DFT results

* bare amorphous InGaZnO4, C atom (bonded to 3 H and Zn) of intact adsorbed ZnMe2, coverage 0.86 per nm²: HSE06 ΔSCF on r2SCAN+rVV10 geometries (remark: not checked against measurements; one small patch, and a learned potential made the glass; at best metastable, as a reacted form is lower) core-level C 1s binding-energy shift (relative to C bonded to 3 H and Zn in gaseous ZnMe2) -0.41 eV
* (111)-oriented CoSi2 with a bare surface ending in the atomic planes Si, Co, Si, C atom (bonded to 3 H and C; one of 2 alike) of intact adsorbed iPrOH, θ = 0.91 nm⁻²: PBEsol ΔSCF on r2SCAN+rVV10 geometries (remark: not checked against measurements; the hole is probably overscreened in this small cell) core-level C 1s binding-energy shift (relative to C bonded to 3 H and C in gaseous iPrOH, after adding the adsorbate-free surface's work function) 0.09 eV
* Mo(110) slab with a p(2×1) array of O adatoms in threefold-coordinated hollows (½ monolayer), C atom (bonded to 3 H and C; one of 2 alike) of intact adsorbed iPrOH, θ = 0.89 nm⁻²: PBEsol ΔSCF on r2SCAN+rVV10 geometries (remark: not checked against measurements; the hole is probably overscreened in this small cell) core-level C 1s binding-energy shift (relative to C bonded to 3 H and C in gaseous iPrOH, after adding the adsorbate-free surface's work function) -0.29 eV
* clean (-111) face of HfO2 in the monoclinic phase, C atom (in C5H7O2; bonded to 3 H and C; one of 2 alike) of reacted acetylacetone (enol) (split into C5H7O2 (on Hf) and H (on O)), θ = 0.76 nm⁻²: r2SCAN ΔSCF on r2SCAN+rVV10 geometries (remark: not checked against measurements; other products may be lower) carbon 1s core-electron binding energy shift (ΔCEBE) relative to the C site bonded to 3 H and one C in gaseous H(acac), 1.50 Å from its non-hydrogen neighbor -0.63 eV, initial-state part of the C 1s shift (relative to C bonded to 3 H and C in gaseous Hacac, 1.50 Å from its heavy neighbour) 0.54 eV, final-state (screening) part of the C 1s shift (relative to C bonded to 3 H and C in gaseous Hacac, 1.50 Å from its heavy neighbour) -1.17 eV
* β-Si3N4(0001) surface with 6.0 NH2 and 6.0 NH groups per nm², C atom (in C7H9Ru; bonded to 2 H and 2 C) of the adsorbed product of the step N-H* + Ru(EtCp)2 → N-Ru(EtCp)* + EtCpH, θ = 0.67 nm⁻²: r2SCAN ΔSCF on r2SCAN+rVV10 geometries (remark: not checked against measurements; the product may have lower forms) core-level C 1s binding-energy shift (relative to C bonded to 2 H and 2 C in gaseous Ru(EtCp)2) -1.06 eV, initial-state part of the C 1s shift (relative to C bonded to 2 H and 2 C in gaseous Ru(EtCp)2) -0.29 eV, final-state (screening) part of the C 1s shift (relative to C bonded to 2 H and 2 C in gaseous Ru(EtCp)2) -0.77 eV
* bare NiAl(110) surface, C atom (bonded to 2 H, and to 2 Ni and Al of the surface) of intact adsorbed CH2, θ = 1.08 nm⁻²: RPBE ΔSCF on r2SCAN+rVV10 geometries (remark: not checked against measurements) XPS chemical shift of C 1s vs. C bonded to 4 H in CH4(g) (adsorbate-free surface work function added) -3.12 eV
* hydroxyl-covered MgO(111) bearing 13.1 bridge-bonded OH per nm², C atom (in C3H9Si; bonded to 3 H and Si; one of 3 alike) of the adsorbed product of the step O-H* + SiMe3(NMe2) → O-SiMe3* + HNMe2, θ = 1.09 nm⁻²: r2SCAN ΔSCF on r2SCAN+rVV10 geometries (remark: not checked against measurements; the product may have lower forms) C 1s CLS (reference: C bonded to 3 H and 1 Si in gaseous TMSDMA) -1.75 eV, C 1s XPS binding energy shift due to initial-state effects, relative to C attached to 3 H and Si in N-(trimethylsilyl)dimethylamine (TMSDMA) vapor -0.87 eV, final-state (relaxation) part of the C 1s binding-energy shift vs C bound to 3 H and one Si in gaseous (dimethylamino)trimethylsilane -0.88 eV
* (111)-oriented TiN with O on every N site of the next growth layer and H attached to one of every three such O atoms, C atom (bonded to 3 H and Ga; one of 3 alike) of intact adsorbed GaMe3, θ = 1.08 nm⁻²: RPBE ΔSCF on r2SCAN+rVV10 geometries (remark: not checked against measurements; an idealized termination; the hole is probably overscreened in this small cell) C 1s core-level shift (CLS) referenced to C with 3 H and one Ga as bonded neighbors in the free TMGa molecule, corrected by adding the work function of the adsorbate-free surface -2.09 eV
* adsorbate-free Cu (111) facet, C atom (bonded to 3 H and C) of intact adsorbed acetic acid, θ = 1.14 nm⁻²: RPBE ΔSCF on r2SCAN+rVV10 geometries (remark: not checked against measurements; the hole is probably overscreened in this small cell; a charge-transfer final state, so the main line may lie higher) C 1s binding energy shift with respect to C bound to 3 H and another C in gaseous AcOH (adsorbate-free surface's work function added) -0.69 eV
* 4H-SiC with a nitrided SiO2 dielectric on its polar faces, C atom (bonded to 1 O at 1.44 Å and 3 Si at 1.92 to 1.95 Å; 0.7 Å into the 4H-SiC from the interface at the C face (000-1) of 4H-SiC) in a stack: r2SCAN ΔSCF on HSE06 geometries (remark: atoms' shifts narrowly missed their lab check; one small model of the interface) C 1s CLS vs. mean BE inside 4H-SiC 2.29 eV
* dried amorphous SiO2 substrate with exposed, strained silicon sites and 1.4 × 10¹⁴ free OH groups per cm², C atom (in C2H6N; bonded to 3 H and N; one of 2 alike) of reacted Ta(NMe2)5 (split into C8H24N4Ta (on O) and C2H6N (on Si)), θ = 0.69 nm⁻²: PBEsol ΔSCF on r2SCAN+rVV10 geometries (remark: not checked against measurements; one small patch, and a learned potential made the glass; the surface is metastable, as it has a lower form; other products may be lower) core-level C 1s binding-energy shift (relative to C bonded to 3 H and N in gaseous Ta(NMe2)5) 0.97 eV
* bare W(110), C atom (in C6H6N; bonded to H and 2 C, and to 2 W of the surface) of the adsorbed product of the step aniline → NHPh* + H* (aniline dissociates at a bond to H), coverage 0.88 per nm²: r2SCAN ΔSCF on r2SCAN+rVV10 geometries (remark: not checked against measurements; the product may have lower forms) ΔE_B(C 1s) with Φ of the adsorbate-free surface added, referenced to the C site in gaseous PhNH2 bonded to H and 2 C at heavy-atom distances of 1.39 and 1.40 Å -0.49 eV, initial-state part of the C 1s shift (relative to C bonded to H and 2 C in gaseous aniline, 1.39 and 1.40 Å from its heavy neighbours, after adding the adsorbate-free surface's work function) 2.36 eV, final-state (screening) part of the C 1s shift (relative to C bonded to H and 2 C in gaseous aniline, 1.39 and 1.40 Å from its heavy neighbours, after adding the adsorbate-free surface's work function) -2.85 eV